Calculated properties

| crystal | symmetry | functional | lattice constant a [Å] | lattice constant b [Å] | lattice constant c [Å] |
|---|---|---|---|---|---|
| Ga4 Mg2 Zn3 | Fmmm, #69 | r2SCAN | 5.164 | 8.577 | 13.96 |